Relaxed structures from a DFT study of these cases:
- a 2-atom Sn cluster on monolayer 1T-HfS2
- a single Sn adatom on monolayer 1T-HfS2
- a 3-atom Sn cluster on monolayer 1T-HfS2
- a 4-atom Sn cluster on monolayer 1T-HfS2
- a 5-atom Sn cluster on monolayer 1T-HfS2
- a 6-atom Sn cluster on monolayer 1T-HfS2

They can include metastable forms and reference structures, such as a clean host or a free molecule. Learned potentials proposed many of the starting structures, and made any amorphous part.

A slab (Hf16S32Sn5, net moment 0.7 μB), relaxed in PBEsol:
53
Lattice="14.3895 0 0 7.1948 12.4617 0 0 0 21.1873" pbc="T T F"
S 12.544 11.45 1.766
S 3.601 2.151 1.935
S 7.203 2.182 1.916
S 10.705 8.248 1.916
S 14.424 8.251 1.86
S 8.932 11.383 1.934
S 16.255 11.422 1.861
S 10.775 2.094 2.028
S 14.381 2.083 2.014
S 5.419 5.242 2.027
S 8.957 5.213 2.024
S 12.568 5.199 2.028
S 16.233 5.186 1.994
S 7.163 8.263 2.027
S 18.079 8.254 1.96
S 19.812 11.387 1.993
Hf 7.201 0.025 3.11
Hf 12.572 9.328 3.109
Hf 3.528 0.04 3.232
Hf 16.271 9.298 3.271
Hf 5.399 3.185 3.416
Hf 14.44 6.193 3.388
Hf 8.935 9.309 3.415
Hf 18.046 12.437 3.389
Hf 14.388 0.003 3.457
Hf 12.588 3.118 3.474
Hf 16.185 3.116 3.459
Hf 8.992 3.167 3.465
Hf 3.616 6.221 3.508
Hf 10.747 6.206 3.465
Hf 5.414 9.334 3.507
Hf 7.194 6.232 3.555
S 14.35 10.407 4.61
S 5.415 0.948 4.74
S 10.88 10.414 4.74
S 8.889 0.948 4.83
S 12.617 7.406 4.829
S 1.859 1.003 4.859
S 12.571 1.017 4.909
S 3.61 4.127 4.928
S 10.784 4.159 4.944
S 14.397 4.183 4.91
S 16.157 7.332 4.859
S 7.224 10.388 4.927
S 17.917 10.38 4.859
S 7.181 4.106 4.956
S 5.381 7.278 4.984
S 9.028 7.305 4.956
Sn 14.413 10.371 7.122
Sn 5.517 0.64 7.292
Sn 11.199 10.479 7.293
Sn 8.552 0.56 7.4
Sn 12.784 7.888 7.398

A slab (Hf16S32Sn5, net moment 0.6 μB), relaxed in rev-vdW-DF2:
53
Lattice="14.5171 0 0 7.2586 12.5722 0 0 0 21.3752" pbc="T T F"
S 12.664 11.547 1.789
S 3.625 2.17 1.948
S 7.268 2.192 1.933
S 10.809 8.325 1.932
S 14.558 8.327 1.902
S 9.007 11.491 1.948
S 16.4 11.517 1.903
S 14.506 2.102 2.042
S 16.371 5.236 2.027
S 5.461 5.292 2.047
S 9.039 5.258 2.043
S 7.221 8.34 2.047
S 18.228 8.334 2
S 19.983 11.492 2.027
S 10.875 2.108 2.057
S 12.685 5.243 2.056
Hf 7.268 0.024 3.144
Hf 12.686 9.409 3.144
Hf 3.56 0.04 3.244
Hf 16.414 9.382 3.33
Hf 5.446 3.211 3.428
Hf 14.567 6.247 3.43
Hf 9.015 9.393 3.428
Hf 18.206 12.549 3.432
Hf 14.515 0.004 3.488
Hf 12.699 3.145 3.507
Hf 16.327 3.143 3.489
Hf 9.072 3.193 3.489
Hf 3.647 6.277 3.544
Hf 10.843 6.262 3.488
Hf 5.461 9.418 3.543
Hf 7.259 6.285 3.576
S 14.47 10.504 4.666
S 5.458 0.963 4.759
S 10.968 10.506 4.759
S 1.881 1.009 4.888
S 8.967 0.967 4.864
S 12.689 1.028 4.949
S 14.527 4.215 4.95
S 16.304 7.388 4.908
S 12.72 7.465 4.862
S 18.086 10.474 4.909
S 7.242 4.143 4.98
S 3.648 4.158 4.958
S 10.875 4.198 4.977
S 5.435 7.339 5.016
S 9.106 7.372 4.979
S 7.296 10.477 4.958
Sn 14.475 10.503 7.23
Sn 5.483 0.723 7.362
Sn 11.192 10.599 7.362
Sn 8.562 0.623 7.486
Sn 12.823 7.987 7.484

A slab (Hf16S32Sn5), relaxed in PBEsol:
53
Lattice="14.3895 0 0 7.1948 12.4617 0 0 0 21.1873" pbc="T T F"
S 16.18 5.149 1.913
S 5.426 5.17 1.926
S 12.555 5.17 1.938
S 14.366 8.32 1.897
S 18.017 8.336 1.909
S 16.189 11.466 1.939
S 3.601 2.075 1.983
S 7.2 2.079 1.985
S 10.789 2.078 1.99
S 14.388 2.072 1.984
S 8.999 5.184 1.976
S 7.202 8.312 1.968
S 10.779 8.3 1.966
S 8.992 11.428 1.984
S 12.589 11.442 1.97
S 19.79 11.432 1.977
Hf 3.605 6.223 3.296
Hf 14.38 6.226 3.313
Hf 16.189 9.353 3.307
Hf -0.002 -0.001 3.43
Hf 3.598 0.002 3.428
Hf 1.8 3.119 3.427
Hf 5.398 3.117 3.422
Hf 8.99 3.117 3.438
Hf 12.593 3.115 3.428
Hf 7.195 6.231 3.402
Hf 10.794 6.231 3.424
Hf 8.992 9.344 3.418
Hf 12.592 9.347 3.384
Hf 19.782 9.344 3.415
Hf 14.392 12.457 3.429
Hf 17.988 12.456 3.43
S 3.602 4.21 4.844
S 14.394 4.197 4.843
S 5.355 7.24 4.829
S 12.631 7.267 4.832
S 16.181 7.275 4.766
S 14.414 10.349 4.832
S 17.955 10.354 4.841
S 1.801 1.047 4.876
S 5.399 1.043 4.875
S 8.992 1.03 4.879
S 12.589 1.039 4.879
S 7.187 4.167 4.878
S 10.797 4.161 4.877
S 8.988 7.264 4.865
S 7.188 10.375 4.869
S 10.808 10.373 4.857
Sn 15.414 7.759 7.442
Sn 4.314 6.084 7.506
Sn 17.907 8.598 8.508
Sn 16.279 5.418 8.791
Sn 17.182 7.158 10.833

A slab (Hf16S32Sn5), relaxed in rev-vdW-DF2:
53
Lattice="14.5171 0 0 7.2586 12.5722 0 0 0 21.3752" pbc="T T F"
S 5.474 5.215 1.943
S 16.318 5.198 1.936
S 14.493 8.393 1.933
S 18.171 8.411 1.929
S 3.631 2.087 2.005
S 7.266 2.095 2.007
S 10.886 2.097 2.02
S 14.513 2.089 2.013
S 9.083 5.23 2
S 12.672 5.218 1.971
S 7.272 8.389 1.988
S 10.877 8.376 1.997
S 9.071 11.53 2.015
S 12.698 11.54 2
S 19.967 11.538 2.003
S 16.334 11.563 1.97
Hf 3.638 6.277 3.318
Hf 16.334 9.434 3.345
Hf 5.445 3.143 3.443
Hf 7.259 6.287 3.423
Hf 14.509 6.281 3.354
Hf 12.703 9.431 3.423
Hf 19.958 9.427 3.434
Hf 3.63 0.001 3.462
Hf 14.515 -0.001 3.466
Hf 1.816 3.146 3.452
Hf 9.069 3.144 3.466
Hf 12.704 3.142 3.464
Hf 10.89 6.286 3.456
Hf 9.072 9.427 3.451
Hf 14.519 12.568 3.459
Hf 18.147 12.567 3.462
S 5.407 7.308 4.848
S 16.335 7.335 4.799
S 9.07 1.041 4.913
S 12.7 1.048 4.919
S 1.817 1.059 4.912
S 5.447 1.056 4.908
S 3.635 4.242 4.866
S 7.247 4.206 4.904
S 10.89 4.197 4.913
S 14.526 4.228 4.882
S 9.064 7.327 4.899
S 12.737 7.33 4.871
S 14.541 10.447 4.87
S 18.122 10.447 4.874
S 7.248 10.463 4.904
S 10.9 10.466 4.899
Sn 15.592 7.816 7.574
Sn 4.455 6.1 7.702
Sn 18.12 8.654 8.635
Sn 16.477 5.443 8.915
Sn 17.356 7.213 10.989

A slab (Hf16S32Sn6), relaxed in r2SCAN+rVV10:
54
Lattice="14.534 0 0 7.267 12.5868 0 0 0 21.4" pbc="T T F"
S 3.629 2.093 2.017
S 7.268 2.091 2.012
S 10.907 2.093 2.017
S 14.534 2.096 2.023
S 5.439 5.226 1.965
S 9.096 5.225 1.965
S 12.732 5.235 1.998
S 16.339 5.234 1.999
S 7.268 8.411 1.965
S 10.916 8.403 1.986
S 14.536 8.393 2.012
S 18.154 8.402 1.987
S 12.719 11.545 2.02
S 16.351 11.545 2.02
S 9.085 11.551 2.01
S 19.985 11.551 2.01
Hf 5.448 3.148 3.44
Hf 9.085 3.15 3.44
Hf 3.631 6.29 3.404
Hf 7.268 6.289 3.363
Hf 10.904 6.291 3.401
Hf 14.534 6.294 3.448
Hf 5.449 9.438 3.416
Hf 9.085 9.438 3.415
Hf 12.717 9.441 3.447
Hf 16.35 9.439 3.448
Hf 0 0.001 3.459
Hf 3.634 -0.001 3.459
Hf 7.268 0.003 3.459
Hf 10.9 -0.001 3.459
Hf 1.818 3.148 3.458
Hf 12.715 3.148 3.458
S 5.461 7.327 4.827
S 9.072 7.327 4.826
S 1.815 1.048 4.896
S 12.716 1.048 4.897
S 5.449 1.059 4.891
S 9.083 1.059 4.891
S 3.641 4.212 4.875
S 7.265 4.227 4.863
S 10.89 4.214 4.874
S 14.533 4.201 4.891
S 12.703 7.334 4.872
S 16.363 7.334 4.873
S 7.266 10.468 4.876
S 10.889 10.477 4.881
S 14.533 10.485 4.889
S 18.177 10.477 4.881
Sn 5.678 6.024 8.084
Sn 8.889 6.042 8.085
Sn 7.269 8.46 8.085
Sn 5.568 8.39 10.408
Sn 8.967 8.407 10.411
Sn 7.28 6.087 10.513

A slab (Hf16S32Sn6), relaxed in r2SCAN+rVV10:
54
Lattice="14.534 0 0 7.267 12.5868 0 0 0 21.4" pbc="T T F"
S 3.621 2.035 1.88
S 5.517 5.275 1.856
S 16.281 5.28 1.874
S 7.33 2.064 1.982
S 14.47 2.053 1.998
S 9.123 5.226 2.024
S 12.684 5.226 2.037
S 7.273 8.425 2.016
S 18.16 8.462 1.97
S 9.046 11.525 2.029
S 12.75 11.51 2.024
S 16.379 11.549 2.05
S 19.966 11.562 2.047
S 10.908 2.074 2.062
S 10.904 8.388 2.069
S 14.546 8.404 2.058
Hf 5.427 3.156 3.237
Hf 3.638 6.27 3.211
Hf 16.335 3.169 3.265
Hf 7.308 6.308 3.371
Hf 14.486 6.277 3.418
Hf 19.976 9.48 3.449
Hf 10.902 12.553 3.373
Hf 9.107 3.121 3.478
Hf 12.713 3.133 3.504
Hf 10.895 6.293 3.507
Hf 9.083 9.448 3.491
Hf 12.723 9.443 3.5
Hf 16.363 9.481 3.475
Hf 14.564 12.584 3.472
Hf 21.769 12.577 3.496
Hf 10.901 0.008 3.554
S 3.634 4.207 4.649
S 5.414 1.124 4.834
S 7.186 4.193 4.845
S 5.403 7.28 4.814
S 1.868 1.118 4.864
S 10.892 4.189 4.943
S 14.605 4.184 4.856
S 9.04 7.324 4.919
S 12.745 7.325 4.931
S 16.427 7.267 4.859
S 7.255 10.484 4.937
S 10.9 10.532 4.917
S 14.545 10.499 4.938
S 9.055 1.064 4.964
S 12.737 1.058 4.976
S 18.175 10.459 4.958
Sn 5.086 1.649 7.517
Sn 2.106 1.892 7.508
Sn 16.681 6.668 7.52
Sn 5.158 6.851 7.479
Sn 6.764 4.23 7.638
Sn 3.762 4.265 7.864

A slab (Hf16S32Sn6, net moment 0.7 μB), relaxed in r2SCAN+rVV10:
54
Lattice="14.534 0 0 7.267 12.5868 0 0 0 21.4" pbc="T T F"
S 7.315 2.14 1.944
S 3.639 2.163 1.893
S 10.885 8.331 1.947
S 9.029 11.501 1.893
S 12.759 11.516 1.873
S 14.484 2.124 1.966
S 12.727 5.249 2.049
S 5.433 5.309 2.037
S 16.379 5.294 2.044
S 7.204 8.377 2.041
S 14.605 8.38 2.023
S 16.397 11.485 2.022
S 19.954 11.489 2.045
S 10.901 2.087 2.05
S 9.07 5.252 2.053
S 18.183 8.385 2.098
Hf 3.608 0.011 3.204
Hf 7.291 0.022 3.306
Hf 5.469 3.173 3.345
Hf 12.71 9.408 3.304
Hf 14.522 0.019 3.368
Hf 16.326 3.146 3.366
Hf 9.071 9.411 3.35
Hf 9.089 3.15 3.477
Hf 12.711 3.151 3.48
Hf 7.265 6.295 3.507
Hf 10.901 6.285 3.476
Hf 14.539 6.293 3.494
Hf 16.387 9.42 3.529
Hf 18.17 12.585 3.494
Hf 18.167 6.312 3.553
Hf 19.971 9.433 3.556
S 1.857 1.026 4.748
S 5.425 1.019 4.72
S 10.917 10.527 4.723
S 9.026 1.026 4.885
S 12.758 1.033 4.904
S 3.639 4.105 4.921
S 7.226 4.159 4.902
S 10.898 4.197 4.929
S 14.567 4.167 4.902
S 9.096 7.395 4.904
S 12.707 7.403 4.883
S 7.345 10.528 4.923
S 14.448 10.537 4.887
S 5.463 7.333 4.995
S 16.33 7.339 4.985
S 18.159 10.506 4.986
Sn 5.317 0.868 7.446
Sn 11 10.705 7.458
Sn 13.93 10.85 7.525
Sn 3.717 3.281 7.637
Sn 2.252 0.804 7.696
Sn 8.12 10.887 7.661

A slab (Hf16S32Sn6), relaxed in r2SCAN+rVV10:
54
Lattice="14.534 0 0 7.267 12.5868 0 0 0 21.4" pbc="T T F"
S 3.62 2.093 2.002
S 7.255 2.095 1.968
S 10.92 2.097 1.97
S 14.539 2.096 2.012
S 12.723 5.248 2.008
S 16.349 5.243 2.015
S 5.44 5.252 1.992
S 9.09 5.261 1.977
S 7.27 8.404 2.005
S 10.902 8.396 2.015
S 14.531 8.387 2.014
S 18.169 8.391 2.011
S 9.085 11.538 2.019
S 12.707 11.531 2.003
S 16.352 11.522 1.986
S 19.997 11.531 2.001
Hf 10.901 0 3.412
Hf 5.446 3.144 3.415
Hf 9.09 3.144 3.375
Hf 12.716 3.145 3.438
Hf 3.633 6.294 3.446
Hf 7.267 6.299 3.417
Hf 10.9 6.292 3.442
Hf 16.348 9.441 3.446
Hf 14.535 12.585 3.408
Hf 3.634 0.001 3.454
Hf 14.53 0.001 3.455
Hf 1.816 3.147 3.453
Hf 14.533 6.293 3.452
Hf 9.085 9.442 3.457
Hf 12.72 9.44 3.456
Hf 19.981 9.441 3.451
S 9.089 1.061 4.834
S 7.277 4.189 4.838
S 1.817 1.05 4.892
S 12.702 1.049 4.875
S 5.465 1.057 4.869
S 3.646 4.191 4.88
S 10.881 4.18 4.863
S 14.528 4.192 4.887
S 5.458 7.336 4.878
S 9.077 7.331 4.879
S 12.712 7.338 4.889
S 16.353 7.343 4.886
S 7.264 10.489 4.891
S 10.903 10.491 4.894
S 14.538 10.504 4.877
S 18.165 10.501 4.877
Sn 10.18 2.125 8.012
Sn 7.54 3.298 8.019
Sn 7.329 0.42 8.109
Sn 9.036 4.162 10.345
Sn 8.839 1.272 10.441
Sn 6.22 2.494 10.465

A slab (Hf16S32Sn6), relaxed in r2SCAN+rVV10:
54
Lattice="14.534 0 0 7.267 12.5868 0 0 0 21.4" pbc="T T F"
S 3.631 2.094 2.015
S 7.267 2.091 2.011
S 10.904 2.094 2.015
S 14.535 2.097 2.02
S 5.44 5.227 1.971
S 9.094 5.227 1.97
S 12.728 5.236 1.998
S 16.34 5.235 1.998
S 7.267 8.408 1.968
S 10.914 8.401 1.986
S 14.534 8.393 2.009
S 18.154 8.401 1.986
S 9.084 11.55 2.007
S 12.718 11.543 2.017
S 16.35 11.543 2.018
S 19.984 11.55 2.007
Hf 5.45 3.148 3.443
Hf 9.084 3.149 3.443
Hf 3.632 6.292 3.408
Hf 7.267 6.291 3.373
Hf 10.903 6.292 3.407
Hf 14.533 6.295 3.446
Hf 5.448 9.437 3.417
Hf 9.085 9.437 3.416
Hf 12.717 9.44 3.446
Hf 16.35 9.439 3.446
Hf 0 0.001 3.455
Hf 3.634 -0.001 3.455
Hf 7.268 0.002 3.456
Hf 10.9 -0.001 3.456
Hf 1.819 3.149 3.456
Hf 12.715 3.147 3.455
S 5.458 7.33 4.832
S 9.075 7.33 4.831
S 1.816 1.048 4.894
S 12.718 1.048 4.894
S 5.449 1.056 4.891
S 9.084 1.056 4.891
S 3.641 4.212 4.875
S 7.267 4.224 4.866
S 10.893 4.212 4.875
S 14.533 4.2 4.889
S 12.706 7.336 4.873
S 16.361 7.336 4.873
S 7.267 10.47 4.875
S 10.89 10.478 4.88
S 14.534 10.485 4.887
S 18.177 10.478 4.88
Sn 5.675 6.079 8.067
Sn 8.887 6.097 8.07
Sn 7.267 8.516 8.088
Sn 5.564 8.428 10.408
Sn 8.968 8.445 10.412
Sn 7.278 6.122 10.5

A slab (Hf16S32Sn6), relaxed in PBEsol:
54
Lattice="14.3895 0 0 7.1948 12.4617 0 0 0 21.1873" pbc="T T F"
S 3.586 2.013 1.85
S 5.472 5.222 1.828
S 16.115 5.233 1.838
S 7.257 2.047 1.939
S 14.325 2.035 1.949
S 17.98 8.377 1.916
S 10.8 2.054 2.019
S 9.035 5.174 1.987
S 12.552 5.17 1.993
S 7.199 8.34 1.973
S 10.795 8.303 2.023
S 14.401 8.319 2.01
S 8.955 11.411 1.981
S 12.627 11.394 1.978
S 16.218 11.443 1.999
S 19.76 11.448 1.997
Hf 5.373 3.123 3.215
Hf 16.17 3.141 3.234
Hf 3.605 6.207 3.179
Hf 7.238 6.247 3.344
Hf 10.795 12.424 3.334
Hf 9.018 3.089 3.446
Hf 14.337 6.212 3.378
Hf 16.201 9.39 3.425
Hf 19.775 9.385 3.414
Hf 14.421 12.46 3.435
Hf 10.793 0.008 3.518
Hf 12.589 3.102 3.473
Hf 10.787 6.231 3.477
Hf 12.596 9.347 3.464
Hf 8.992 9.352 3.454
Hf 21.547 12.45 3.45
S 3.596 4.17 4.638
S 1.843 1.1 4.835
S 5.361 1.106 4.816
S 7.114 4.149 4.83
S 14.464 4.142 4.838
S 5.345 7.215 4.797
S 16.267 7.205 4.829
S 12.613 1.046 4.948
S 8.966 1.051 4.939
S 10.785 4.146 4.921
S 8.95 7.254 4.897
S 12.621 7.252 4.906
S 7.181 10.382 4.905
S 10.792 10.429 4.889
S 14.404 10.393 4.905
S 17.99 10.353 4.927
Sn 2.004 1.835 7.424
Sn 16.456 6.681 7.442
Sn 5.082 6.811 7.423
Sn 4.985 1.625 7.453
Sn 3.636 4.237 7.611
Sn 6.66 4.184 7.553

A slab (Hf16S32Sn6), relaxed in rev-vdW-DF2:
54
Lattice="14.5171 0 0 7.2586 12.5722 0 0 0 21.3752" pbc="T T F"
S 5.513 5.269 1.841
S 3.615 2.033 1.864
S 16.261 5.275 1.858
S 18.14 8.451 1.95
S 7.321 2.063 1.962
S 10.898 2.069 2.047
S 14.452 2.052 1.979
S 9.117 5.221 2.008
S 12.665 5.218 2.021
S 7.266 8.418 1.999
S 14.527 8.396 2.039
S 9.033 11.509 2.01
S 12.738 11.493 2.005
S 16.364 11.54 2.031
S 19.938 11.551 2.03
S 10.891 8.378 2.056
Hf 5.418 3.151 3.235
Hf 3.634 6.261 3.208
Hf 16.314 3.168 3.262
Hf 7.301 6.303 3.364
Hf 14.465 6.269 3.408
Hf 19.952 9.468 3.445
Hf 10.891 12.536 3.361
Hf 9.098 3.117 3.47
Hf 12.699 3.13 3.505
Hf 10.882 6.286 3.51
Hf 9.073 9.436 3.492
Hf 12.707 9.431 3.501
Hf 16.344 9.471 3.464
Hf 14.549 12.569 3.464
Hf 21.741 12.561 3.487
Hf 10.889 0.008 3.557
S 3.63 4.203 4.67
S 5.409 1.119 4.838
S 7.178 4.188 4.848
S 5.396 7.275 4.821
S 1.864 1.112 4.865
S 14.59 4.181 4.868
S 9.026 7.315 4.932
S 12.733 7.315 4.944
S 16.408 7.263 4.861
S 7.244 10.473 4.947
S 10.888 10.525 4.928
S 14.531 10.488 4.946
S 9.043 1.064 4.975
S 12.725 1.057 4.988
S 10.877 4.182 4.956
S 18.152 10.445 4.968
Sn 5.069 1.627 7.549
Sn 2.047 1.9 7.516
Sn 16.622 6.7 7.535
Sn 5.166 6.892 7.513
Sn 6.787 4.225 7.645
Sn 3.752 4.277 7.871

A slab (Hf16S32Sn6), relaxed in PBEsol:
54
Lattice="14.3895 0 0 7.1948 12.4617 0 0 0 21.1873" pbc="T T F"
S 7.17 2.07 1.92
S 10.823 2.075 1.908
S 9.001 5.225 1.929
S 16.185 11.401 1.942
S 3.583 2.07 1.96
S 14.398 2.069 1.97
S 5.386 5.199 1.951
S 12.592 5.201 1.969
S 16.183 5.19 1.972
S 7.201 8.319 1.963
S 10.794 8.309 1.981
S 14.383 8.305 1.975
S 17.985 8.309 1.967
S 8.992 11.426 1.983
S 12.582 11.416 1.964
S 19.808 11.416 1.951
Hf 9.001 3.112 3.305
Hf 3.599 0.001 3.424
Hf 7.2 0 3.376
Hf 10.793 0.001 3.36
Hf 14.382 0.002 3.431
Hf 1.797 3.113 3.418
Hf 5.392 3.111 3.383
Hf 12.588 3.113 3.396
Hf 3.596 6.232 3.407
Hf 7.194 6.235 3.386
Hf 10.79 6.226 3.42
Hf 14.387 6.23 3.419
Hf 8.995 9.349 3.425
Hf 12.592 9.349 3.427
Hf 16.184 9.348 3.415
Hf 19.783 9.349 3.41
S 9.014 1.069 4.806
S 7.221 4.135 4.813
S 10.762 4.118 4.837
S 17.987 10.405 4.845
S 1.801 1.04 4.872
S 5.415 1.046 4.852
S 12.56 1.041 4.852
S 3.611 4.149 4.853
S 14.379 4.147 4.859
S 5.403 7.265 4.851
S 8.983 7.259 4.858
S 12.587 7.266 4.869
S 16.191 7.27 4.861
S 7.188 10.382 4.868
S 10.792 10.387 4.876
S 14.395 10.407 4.86
Sn 9.887 2.085 7.661
Sn 7.052 0.36 7.799
Sn 7.232 3.242 7.786
Sn 8.646 1.127 10.123
Sn 8.805 4.024 10.093
Sn 6.039 2.355 10.269

A slab (Hf16S32Sn6), relaxed in rev-vdW-DF2:
54
Lattice="14.5171 0 0 7.2586 12.5722 0 0 0 21.3752" pbc="T T F"
S 7.24 2.093 1.935
S 10.916 2.096 1.939
S 3.608 2.088 1.984
S 14.526 2.091 2.001
S 12.71 5.246 1.996
S 16.328 5.237 2.007
S 5.431 5.252 1.974
S 9.08 5.265 1.952
S 7.263 8.398 1.994
S 10.887 8.39 2.005
S 14.512 8.376 2.004
S 18.15 8.382 2
S 9.074 11.521 2.009
S 12.685 11.511 1.983
S 16.334 11.498 1.962
S 19.982 11.512 1.983
Hf 9.078 3.139 3.343
Hf 10.888 0 3.392
Hf 5.439 3.14 3.4
Hf 12.7 3.141 3.431
Hf 3.63 6.287 3.447
Hf 7.258 6.29 3.413
Hf 10.886 6.284 3.44
Hf 16.329 9.43 3.446
Hf 14.519 12.571 3.387
Hf 3.631 0.001 3.452
Hf 14.513 0.001 3.458
Hf 1.814 3.142 3.456
Hf 14.515 6.286 3.455
Hf 9.075 9.431 3.463
Hf 12.704 9.43 3.457
Hf 19.959 9.431 3.453
S 9.081 1.065 4.828
S 7.275 4.175 4.836
S 1.817 1.047 4.908
S 12.678 1.047 4.883
S 5.467 1.058 4.872
S 3.65 4.182 4.891
S 10.86 4.168 4.866
S 14.506 4.184 4.9
S 5.454 7.325 4.893
S 9.066 7.318 4.894
S 12.694 7.329 4.904
S 16.335 7.337 4.902
S 7.254 10.478 4.91
S 10.892 10.482 4.912
S 14.523 10.503 4.885
S 18.143 10.5 4.886
Sn 9.983 2.083 7.837
Sn 7.288 3.246 7.923
Sn 7.116 0.325 7.979
Sn 8.864 4.102 10.241
Sn 8.689 1.172 10.322
Sn 6.036 2.39 10.423
